Computed values

DFT-r2SCAN gives a Ga atom (neighbours O at 1.82, 1.88, 1.91 and 1.92 Å; nearest metal Ga at 2.99 Å; 2.25 Å from the defect) at an O vacancy (charge +2; the missing O was bonded to 3 Ga; nearest metals Ga at 2.0 Å, Ga at 2.1 Å, Ga at 2.2 Å, In at 3.2 Å and Ga at 3.7 Å) in a-In-Ga-O (cation ratio In:Ga = 1:2) (remark: such values missed their lab check; a learned potential made the glass; includes a lasting rearrangement of the glass) a quadrupole coupling C_Q of ⁷¹Ga of 33.4 MHz and a field-gradient asymmetry η of 0.55. r2SCAN on HSE06 geometries gives an Ir-for-Sn substitution in rutile SnO2 (P4_2/mnm, no. 136) (charge +2, spin 1/2, about D2h symmetry, nucleus: Sn with 6 O at 2.05 to 2.12 Å, 3.22 Å from the atom with the most spin, mean of 2 alike) a net spin on the atom (in its Voronoi cell) of -0.002 electrons. rev-vdW-DF2 predicts that the reaction TaCp(NH)(CO)2* → TaCp(CO)2* + NH* on N-terminated ε-TaN(10-11) (remark: this method puts whole depositions too far uphill; a pose with a barely broken bond is lower) has a reaction energy (each species adsorbed separately) of -0.22 eV. LC-ωPBE-D3(BJ)/SMD//B3LYP-D4 gives the reaction of H3PO4 with Si(OH)3–OSi(OH)3 (model compound for SiO2) that cleaves the Si–O linkage in aqueous solution (with 1 more explicit water and 1 M etchant, adduct-forming associative path) (remark: this method missed its lab check) a Gibbs energy of the product complex relative to the separated reactants (25 °C) of 18.8 kJ/mol. transition-state theory on HSE06-D3(BJ)//r2SCAN+rVV10 with a ωB97M-V cluster correction predicts that the etch step H(g) → H (on the site's neighbour Si), with the surface's Ge-Si parted (the first reaction of H• near the Ge-Si back bond of (*Si)2(*SiCl)GeCl) on (2×1) Si0.5Ge0.5(100) with one chlorine atom chemisorbed on each atom of the surface dimers (near the site: one Si that starts bonded to Si at 2.34, Ge at 2.39, Ge at 2.40 and Ge at 2.40 Å, 1.22 nm² cell) (remark: r2SCAN+rVV10 missed its lab check on barriers; another bond may react more easily; one random arrangement of the alloy; semilocal DFT tends to lower or remove radicals' barriers; the saddle may be that of another motion) has a log10 of the rate of crossing the barrier in s⁻¹ (from the gas at 1 Torr, per free site, 25 °C) of 4.4, a log10 of the rate of crossing the barrier in s⁻¹ (from the gas at 1 Torr, per free site, 250 °C) of 4.8 and a log10 of the rate of crossing the barrier in s⁻¹ (from the gas at 1 Torr, per free site, 600 °C) of 5.1. DFT-r2SCAN predicts that an N vacancy near the interface of Al0.25Ga0.75N strained in-plane to the GaN(0001) lattice (3.5 Å into the Al0.25Ga0.75N from interface 1, the Ga face, (0001), of GaN against Al0.25Ga0.75N, total charge +2, reaction: H in the N vacancy → the vacancy + H on a nearby anion) (remark: one path at one site in one model; only H's modes are counted; not checked against measurements) has a zero-point correction to the forward barrier (with hydrogen) of 0.004 eV, a zero-point correction to the forward barrier (with deuterium) of 0.003 eV, a zero-point correction to the reverse barrier (with hydrogen) of -0.163 eV, a zero-point correction to the reverse barrier (with deuterium) of -0.115 eV, a zero-point correction to the reaction energy (with hydrogen) of 0.167 eV and a zero-point correction to the reaction energy (with deuterium) of 0.118 eV. rev-vdW-DF2 on r2SCAN+rVV10 geometries predicts that the reaction Ge-S + H2S → Ge-SH + H-S of one molecule with one Ge-S bond in GeS2 glass (one bond chosen as representative, 2.26 Å long, coordination 4 S at the attacked Ge and 2 Ge at the leaving S, angle at that S 82°) (remark: barely checked against measurements; a learned potential made the glass; probably about 0.2 eV too low, to judge by coupled cluster on molecules) has a transition-state energy (relative to the free gas and the empty glass) of 1.06 eV and an activation barrier (from the molecule's lowest state beside the bond) of 0.40 eV. r2SCAN on r2SCAN+rVV10 geometries gives a C atom (bonded to H, 2 C and Ru; one of 7 alike) of intact adsorbed Ru(EtCp)2 on amorphous HfO2 surface at a coverage of 6.7 F atoms per nm² (surface coverage 0.84 nm⁻²) (remark: one small patch, and a learned potential made the glass; the surface is metastable, as it has a lower form) a Bader charge of C (ground state) of -0.16 e, a Bader charge of C (with the core hole, counting its charge) of -1.23 e, an adsorbate's gain of Bader electrons with the core hole (which overstates the charge transfer) of 0.09 and a range of the initial-state C 1s shifts over the like atoms (highest less lowest) of 0.30 eV. r2SCAN+rVV10 predicts that planar-constrained hexagonal h-AlN with 16.7% of the cations replaced by Li and 16.7% by Ta (0 GPa, Al32Li8Ta8N48 quasirandom supercell, single configuration) has a mean Bader charge of Al of 2.52 e, a mean Bader charge of Li of 0.88 e, a mean Bader charge of Ta of 2.54 e and a mean Bader charge of N of -2.25 e. DFT-PBEsol gives B diffusion along the coincidence interface of W(001) with TiN(001) (8:9 surface unit cells, twist angle 45°, in-plane strain in TiN of -0.2% and -0.2%) (remark: the same calculation in r2SCAN missed its lab check; an idealized interface) a migration barrier of the interstitial B (along [010]) of 3.25 eV and a migration barrier of the interstitial B (along [-100]) of 3.25 eV. r2SCAN with a full core hole gives an O atom (neighbours Ga at 1.87 Å (which has 4 O), Ga at 1.88 Å (4 O), Zn at 1.93 Å (4 O); 2.53 Å from the defect) at an O vacancy (charge 0; the missing O was bonded to 2 Ga and 1 Zn; nearest metals Ga at 1.6 Å, Ga at 1.6 Å, Zn at 2.3 Å, Ga at 2.9 Å and Ga at 3.2 Å) in a-Ga-Zn-O (cation ratio Ga:Zn = 5:1) (broadening of 1 eV, energy axis shifted so the ZnO peak matches experiment) (remark: not checked against measurements; a learned potential made the glass) a peak cross-section of the O K-edge absorption (1st of 3 peaks) of 1.26 Mb, a peak cross-section of the O K-edge absorption (2nd of 3 peaks) of 0.95 Mb and a peak cross-section of the O K-edge absorption (3rd of 3 peaks) of 0.41 Mb. r2SCAN+rVV10//rev-vdW-DF2 gives the reaction Ti(C6H6)2(g) + 2 SiCl4(g) + 7 H2(g) → TiSi2(s) + C6H6(g) + 3 C2H4(g) + 8 HCl(g) (remark: this method missed its lab check, putting depositions too far uphill) an electronic reaction energy of 5.41 eV, a reaction free energy with each gas at 1 bar (200 °C) of 3.72 eV, a reaction free energy with each gas at 1 bar (300 °C) of 3.27 eV and a reaction free energy with each gas at 1 bar (400 °C) of 2.84 eV.